crystal & space group & system & theory & remark & result \\
\hline
O-vacancy defect in an a-In-Zn-O film composition of In:Zn = 1:2 (atomic) & - & E$_{F}$ at CBM, ½O$_{2}$ as reference state, 156-atom structure no. 3 & HSE06 (relaxed in HSE06) & a learned potential made the glass; not checked against measurements & lowest formation energy plus long-range migration barrier (charge +2) 2.71 eV \\
the gas-phase reaction TaCl3 → TaCl2 + Cl & - & - & a collision-limit estimate on r2SCAN-D4//PBE0-D3(BJ) & not checked against measurements; a ground state's spin is unsure & log10 of an upper bound on the high-pressure rate constant in s⁻¹ (200 °C) -35.3; log10 of an upper bound on the high-pressure rate constant in s⁻¹ (300 °C) -26.3; log10 of an upper bound on the high-pressure rate constant in s⁻¹ (400 °C) -19.9 \\
antipolar orthorhombic (Pbca) ZrO2 with Sn on 25% of the cation sites & - & stress-free, one quasi-random Zr24Sn8O64 cell & HSE06 on r2SCAN+rVV10 geometries & not checked against measurements & energy relative to the polar Pca21 phase 19.0 meV per formula unit \\
gaseous Zr(OMe)4(NH3) & - & name: amminetetramethoxozirconium & binary-encounter-Bethe (BEB) theory on Hartree-Fock orbitals with an ωB97M-V threshold & not checked against measurements; Hartree-Fock's electronic state may differ from DFT's & total electron-impact ionization cross section at 70 eV 24.8 Å²; total electron-impact ionization cross section at 100 eV 24.8 Å²; total electron-impact ionization cross section at 200 eV 20.5 Å²; total electron-impact ionization cross section at 500 eV 12.4 Å²; total electron-impact ionization cross section at 1000 eV 7.61 Å² \\
AlN & P6$_{3}$mc & 30° 1/3⟨1-100⟩ partial dislocation on the basal plane, Burgers vector 1/3⟨1-100⟩, line along ⟨11-20⟩, glide plane (0001), core structure: shuffle set, without the glide set's core column, dipole array with cores 14 Å apart & dielectric-dependent r2SCAN hybrid on r2SCAN geometries & the same calculation in r2SCAN missed its lab check & core energy above that of the lowest structure in r2SCAN (mean of the Al and N cores) 0.759 eV/Å \\
amorphous InGaZnO_x (In/Ga/Zn molar ratio 1/2/1) & - & O atom (neighbours Ga at 1.83 Å (which has 4 O), Ga at 2.02 Å (5 O), In at 2.29 Å (5 O), In at 2.49 Å (5 O); 2.78 Å from the defect) at an O vacancy holding two H (charge 0; as two H on metals; the missing O was bonded to 3 In; nearest metals In at 2.1 Å, In at 2.1 Å, In at 2.1 Å, Ga at 3.2 Å and Zn at 3.7 Å) & r2SCAN ΔSCF & not checked against measurements; a learned potential made the glass & core-level O 1s binding-energy shift (relative to its element's mean in the defect-free film) -0.03 eV \\
N-incorporated SiO$_{2}$ on the polar surfaces of 4H-SiC & - & Si dangling bond (backed by three C) (charge -1; 0.5 Å into the 4H-SiC from the interface at the Si face (0001) of 4H-SiC; nearest its centre are Si at 0.0 Å, C at 2.0 Å and C at 2.0 Å) in a stack & PBEsol on HSE06 geometries & atoms' shifts narrowly missed their lab check; one small model of the interface & initial-state O 1s binding-energy shift caused by the defect (mean over 2 atoms 3.4 Å from the defect's centre) -0.48 eV; initial-state O 1s binding-energy shift caused by the defect (one atom 3.5 Å from the defect's centre) -0.46 eV \\
a-In-Ga-O (cation ratio In:Ga = 1:1) & - & H atom (neighbours Ga at 1.67 Å (which has 4 O), In at 2.13 Å (5 O); nearest O at 2.69 and 2.71 Å) at an O vacancy holding one H (charge +1; as H on metal; the missing O was bonded to 1 In and 2 Ga; nearest metals Ga at 1.8 Å, Ga at 2.2 Å, In at 2.5 Å, Ga at 2.8 Å and In at 3.6 Å) & LAK on r2SCAN geometries & such values missed their lab check, which had only other elements; a learned potential made the glass & quadrupole coupling C_Q of ²H 0.077 MHz; field-gradient asymmetry η 0.06 \\
zinc-blende GeSi & F-43m & In on Ge's site, ordered model, charge -1, no free-carrier scattering, 1e20 defects/cm³ & r2SCAN + T-matrix and Boltzmann transport & this method missed its lab check on dopants that give free carriers; the real, disordered material conducts heat much less well & lattice thermal conductivity at 300 K (with only the defect's mass change) 85.9 W/(m K); lattice thermal conductivity at 300 K (with only the defect's force-constant change) 87.7 W/(m K) \\
charge-compensated Y/Ce co-doped polar orthorhombic ZrO$_{2}$ (Pca2_1) with Y on 6.25% and Ce on 3.12% of cation sites and vacancies on 1.56% of O sites & - & zero stress, single Zr$_{29}$Y$_{2}$CeO$_{63}$ SQS, single domain, axis 1 ∥ long axis, axis 3 ∥ P (fluorite reference) & r2SCAN & not checked against measurements & piezoelectric constant d33 -1.7 pm/V; piezoelectric constant d31 -2.4 pm/V; piezoelectric constant d32 -3.2 pm/V; piezoelectric constant d15 -2.6 pm/V; piezoelectric constant d24 9.4 pm/V; piezoelectric constant d33,f of a clamped film (along c) -3.48 pm/V \\
polar orthorhombic (Pca21) ZrO2 with Cd on 6.25% of the cation sites and compensating vacancies on 3.12% of the O sites & - & stress-free, one quasi-random Zr30Cd2O62 cell, uniform polarization reversal with the polar and spacer layers swapping roles & r2SCAN & not checked against measurements & switching barrier 47.9 meV per formula unit; energy of the reversed state relative to the start, with the dopants left in place 38.9 meV per formula unit; spontaneous polarization (half the charge switched along c) 45.9 μC/cm² \\
β-Ga2O3 & C2/m & Cl on O's site, on the 4i site with 3 Ga neighbours at a mean 1.91 Å, with the pure elements as reservoirs & rev-vdW-DF2 with HSE06 band edges & not converged with the cell's size; not checked against measurements & formation energy with Fermi level in mid gap 1.74 eV; most stable charge with Fermi level in mid gap 1 e \\
the aqueous cleavage of the Ga-O bond of GaF2(H2O)-OGa(OH)2(H2O) (a cluster model of Ga2O3) by H2O2 (keeping its O-O bond) & - & 3 further explicit waters, etchant at 1 mol/L, a path on which the metal first binds the new group & r2SCAN-D4/SMD//B3LYP-D4 & this method missed its lab check; the metal has fewer neighbors than in many solids, so may react far more easily than its film; the metal may hold too few waters; ωB97M-V's barriers on metals are below measured ones; forms with a further bridge, which can be much lower, were left out & Gibbs energy barrier at 25 °C (largest rise from the reactants or any minimum reached first) 42.0 kJ/mol; log10 of the Eyring rate per bond in s⁻¹ (25 °C, 1 mol/L of etchant) 5.4 \\
the reaction Ni(tmeda)Cl2* + Al(C2H5)2* → Ni(tmeda)Cl* + Al(C2H5)2Cl* on Al/Ni-terminated NiAl(110) & - & tmeda: tetramethylethylenediamine & harmonic transition-state theory on rev-vdW-DF2 & this method missed its lab check on barriers; further bonds break past the saddle & log10 of the forward rate constant in s⁻¹ (200 °C, per site at unit coverages) 9.7; log10 of the forward rate constant in s⁻¹ (300 °C, per site at unit coverages) 10.1; log10 of the forward rate constant in s⁻¹ (400 °C, per site at unit coverages) 10.4; log10 of the backward rate constant in s⁻¹ (300 °C, per site at unit coverages) 1.2 \\
bare Mo(110) substrate & - & ordered monolayer of the carboxylic acid C13H10O2 (R-COOH → RCOO* + ½ H2, R = biphenyl-4-yl), Γ = 3.58 molecules nm⁻², 1/cell & r2SCAN+rVV10 on rev-vdW-DF2 geometries & not checked against measurements & work function of the uncoated surface 4.76 eV \\
glassy InGaZnO$_{4}$ & - & O atom (neighbours In at 2.07 Å (which has 5 O), In at 2.11 Å (5 O), In at 2.18 Å (6 O)), quenched, defect-free, sample ID 2, 1 eV broadening applied, energy calibrant: measured ZnO peak & LAK with a full core hole on r2SCAN geometries & such values missed their lab check; a learned potential made the glass & onset of the O K-edge absorption (where the cross-section reaches 0.25 Mb) 531.19 eV; centroid of the O K-edge absorption (over 528 to 548 eV) 538.21 eV; peak energy of the O K-edge absorption (1st of 4 peaks) 532.7 eV; peak energy of the O K-edge absorption (2nd of 4 peaks) 536.4 eV; peak energy of the O K-edge absorption (3rd of 4 peaks) 539.0 eV; peak energy of the O K-edge absorption (4th of 4 peaks) 543.5 eV \\